A-type lutetium(III) oxide in P-3m1, trigonal (+1.6% [0001] uniaxial strain, lateral dimensions fixed) was studied in PBE (remark: doubtful), where its ΔE vs. the undeformed cell equals 1.753 meV/atom. Within SevenNet-0 (machine-learned potential), Sr2FeTaO6 in P4/mmm, tetragonal (uniaxial strain ε = -1.6% along [100]) is found to have a ΔE vs. the undeformed cell of 2.954 meV/atom and a uniaxial stress (+ tensile, − compressive) of -4.613 GPa.